Simulation summary

Q: What does harmonic transition-state theory on optB88-vdW//rev-vdW-DF2 give for MoI4* → MoI3* + I* on Mo3Si(110), Si-terminated, 3.7 N(CH3)2 nm⁻² precoverage (surface cell area 1.35 nm²) (remark: the same calculation in rev-vdW-DF2 missed its lab check on clean surfaces' barriers; the barrier may be too high, as the path starts above the reactants' lowest state; the layer rearranges into a higher form than its reference, and a lower one may exist; the search may have missed a lower arrangement of the layer; any barrier to entering the layer is left out; may be too fast, as any rise to the separated fragments isn't counted)?
A: The log10 of the reactive uptake coefficient at 300 °C, excluding site blocking by the layer is -2.2.

Q: What does harmonic transition-state theory on RPBE//rev-vdW-DF2 give for the reaction CO* → C* + O* on Si-terminated TaSi2(10-12) precovered with 5.9 O per nm² (surface cell area 1.53 nm²) (remark: the surface itself rearranges; the barrier may be too high, as the path starts above the reactants' lowest state)?
A: The log10 of the forward rate constant in s⁻¹ at 200 °C is -4.6, the log10 of the forward rate constant in s⁻¹ at 300 °C is -1.7, the log10 of the forward rate constant in s⁻¹ at 400 °C is 0.3 and the log10 of the site-normalized backward rate constant in s⁻¹ at unit coverages, 300 °C is -9.4.